Compound, Symmetry, Case, Method, Remark, Specific surface energy [J/m^2]
MgPtIn4 (100), I4/mcm, 10.3 Å slab, vdW-DF2, doubtful: it includes the strain energy of another functional's geometry, 0.30
tetragonal Na3SbS4 (001), -, 10.8 Å slab, HSE06, -, 0.23
Nb3W2Mo (110), P4mm, 9.0 Å slab, BEEF-vdW, doubtful: it includes the strain energy of another functional's geometry, 2.75
In2Al2PSb3, Cm, "(010) surface, 10.9 Å film", r²SCAN+D3(BJ)-ATM+SOC, doubtful: it includes the strain energy of another functional's geometry, 0.66
SrCaNi3, P3m1, "(11-20) surface, 8.0 Å film", PBEsol, -, 1.10
La3Cu2Zn (110), P4/mmm, 5.1 Å slab, HISS, doubtful: it includes the strain energy of another functional's geometry, 0.84
Co3Pd (100), I4/mmm, 3.6 Å slab, TM, doubtful: it includes the strain energy of another functional's geometry, 2.54
Fe5WSi4, P4/mmm, "(110) surface, 7.7 Å film", HSEsol, doubtful: it includes the strain energy of another functional's geometry, 3.03
RuRhAl2 (110), Fm-3m, 10.5 Å slab, HSE06, doubtful: it includes the strain energy of another functional's geometry, 2.49
V2CrMn (110), Fm-3m, 8.1 Å slab, PBEsol, -, 3.39
CsTiSeS2, P-1, "(100) surface, 5.4 Å film", GAM, doubtful: it includes the strain energy of another functional's geometry, 0.15
MoCoNi2Si5 (100), Imm2, 3.8 Å slab, PBEsol, -, 1.84